First-principles data

| Crystal | Symmetry | System | Functional | Result |
|---|---|---|---|---|
| La2Ni4IrSb3 | P-4m2 | 121Sb Mössbauer spectrum | r2SCAN | mean isomer shift against InSb 1.99 mm/s |
| Pb2EuAl3O8 | Pn-3m | - | HSE06 | calculated least direct gap 2.74 eV |
| Cs3Bi7Se12 | Cm | - | r2SCAN + spin-orbit coupling | valence spin splitting 8 meV; valence spin splitting coefficient α 0.34 eV Å; conduction spin splitting 10 meV; conduction spin splitting coefficient α 0.26 eV Å |
| hexagonal Laves phase PrOs2 | - | - | r2SCAN | permittivity at 633 nm (ε1) -4.6; permittivity at 633 nm (ε2) 35 |
| La3Ir2Sn4 | C2/m | - | r2SCAN | shear modulus 36.1 GPa; Young's modulus 93.8 GPa; Poisson ratio 0.30; density 8.98 g/cm³; hydrostatic bulk modulus 76.5 GPa; universal anisotropy index 1.3 |
| Y5RuZn4 | P4/mmm | - | r2SCAN | resistivity times mean free path along worst axis 16.8 ×10⁻¹⁶ Ω m² |
| Eu6SeO12 | R-3 | - | r2SCAN shifted to the HSE06 gap | refractive index at long wavelengths 2.09; electronic permittivity 4.37; refractive index at 589 nm 2.19; birefringence at long wavelengths 0.102; birefringence at 589 nm 0.121; Abbe number 12 |
| TaMnRuAl | F-43m | - | r2SCAN | states at Fermi level with spin-orbit coupling 0.50 per eV per atom; cohesive energy with spin-orbit coupling 5.56 eV/atom |
| Na2CrSiO4(CO3) | P21/m | - | r2SCAN+U | magnetisation 0.16 T |
| Ag5SiTe6 | C2/m | - | r2SCAN+rVV10 | mean Bader basin volume (Ag) 19.9 Å³; mean Bader basin volume (Si) 15.1 Å³; mean Bader basin volume (Te) 29.6 Å³ |
| CaPtAl2 | R3m | - | r2SCAN | interband ε2 (3 eV) 4.8; interband ε2 (5 eV) 7.4 |
| MnF5 | Pbcm | - | r2SCAN+U+rVV10 | electron mass (along c) 10 m_e; electron mass (along a) 25 m_e; electron mass (along b) 41 m_e |
| Co4In | I4/m | - | r2SCAN | nearest neighbours (Co–Co) 2.44 Å; nearest neighbours (Co–In) 2.65 Å |
| C6H4N2O2S3 | P21/c | - | r2SCAN+rVV10 shifted to the HSE06 gap | onset of direct absorption at 1 per μm 4.16 eV; calculated onset above band gap 0.06 eV; onset of direct absorption at 10 per μm 4.19 eV; direct absorption at 589 nm 0.00 per μm; efficiency of an ideal solar cell 0.5 μm thick by direct absorption 0.0 % |
| TaHTe2 | R3m | - | HSE06 | calculated least direct gap 2.32 eV; calculated band gap with spin-orbit coupling 1.53 eV; calculated least direct gap with spin-orbit coupling 2.06 eV |
| Al2SiTe6 | C2/c | - | r2SCAN+rVV10 | nearest neighbours (Si–Te) 2.51 Å; nearest neighbours (Al–Te) 2.57 Å |